Computed values

Compound	Space group	Case	Method	Remark	Result
Mg2Cd3Te5	R3m	-	DFT-PBEsol	-	enthalpy of formation -0.55 eV/atom
MoTa5(110) surface	P4/mmm, No. 123	6.9 Å thin film	HISS	-	computed bandgap energy 0.00 eV
Sn4Pd2Sb	R-3m, No. 166	Ag substitutional on Pd, sublattice concentration 1/8	MS-PBEl	doubtful: it includes the strain energy of another functional's geometry	substitutional energy 1.32 eV
Ni4Si(110) surface	I4/m, No. 87	15.3 Å thin film	WC	doubtful: it includes the strain energy of another functional's geometry	surface energy 2.72 J/m²
ordered Na0.25Li0.75H3Si2O6	P1, No. 1	-	DFT-r2SCAN	doubtful: a label or description may not fit the structure that was computed	avg. distance from Li to its 5 NNs 2.167 Å
AlGaSrSe4(100) surface	P4/nbm, No. 125	3.8 Å thin film	TASK	-	CBM depth below vacuum 2.45 eV
RuNbO4	I41md	(110) surface, 4.8 Å film	DFT-PBEsol	-	largest atomic spin magnetic moment 0.618 μB; DOS near EF (about ±0.2 eV) 0.471 states/eV per atom; spin polarisation near the Fermi level -51.91 %
GaNi2AgF8(100) surface	Cmmm, No. 65	10.0 Å thin film	DFT-r2SCAN	-	largest atomic spin magnetic moment 1.763 μB
V2Co2Zn	P4/mbm	-	DFT-HSE06	-	DOS near EF (about ±0.4 eV) 0.415 states/eV per atom
Bi4Ti	P4/mcc, No. 124	-	PET-OMat-S (machine-learned potential)	doubtful: it relaxed to a cell whose proportions differ from the given one's by over 8%	C44 12.25 GPa; Poisson's ratio νH in the Hill approximation 0.329; longitudinal sound speed in the polycrystalline material 2.231 km/s; transverse wave speed cT in a polycrystalline solid 1.125 km/s; Debye temperature ΘD from the average sound velocity 119.8 K
TaNiO4(110) surface	I41md, No. 109	7.0 Å thin film	N12-SX	-	ionisation energy 8.66 eV
CuMo3	Pm-3n, No. 223	-	MACE-MPA-0 (machine-learned potential)	-	bulk elastic modulus 290 GPa
GdNbO4	I41/a	(001) surface, 11.0 Å film	DFT-HSE06	-	largest atomic spin magnetic moment 6.939 μB
RbGeSbBr6	P312, No. 149	neutral Rb self-interstitial, 27 atoms per supercell	DFT-PBEsol	-	net spin magnetic moment per cell 1 μB
MnCaSb2(100) surface	P4/nmm, No. 129	4.3 Å thin film	DFT-HSE06	not the ground state; doubtful: it includes the strain energy of another functional's geometry	surface energy 0.49 J/m²
ordered Mg0.125Cd0.75Zn0.125Se	I-4m2, No. 119	Sb substitutional on Se (next to 3 Cd and 1 Mg), sublattice concentration 1/16	DFT-r2SCAN	-	doped-site bond distance d_avg, averaged over the 4 nearest neighbours 2.759 Å; atomic volume change ΔΩ/Ω0 1.396 %